DFT results

Within HSE06 ΔSCF on r2SCAN+rVV10 geometries, a Ti atom (in C9H21O3Ti; bonded to 3 O, and to O of the surface) of the adsorbed product of the step O-H* + Ti(OiPr)4 → O-Ti(OiPr)3* + iPrOH on hydroxyl-terminated bixbyite In2O3(111) with 3.4 bridging OH groups per square nanometer (areal coverage of 0.56 per square nanometer) (remark: not checked against measurements; the product may have lower forms; less sure for a transition metal in a compound) is found to have a core-level Ti 2p3/2 binding-energy shift (relative to Ti bonded to 4 O in gaseous Ti(OiPr)4) of -0.87 eV.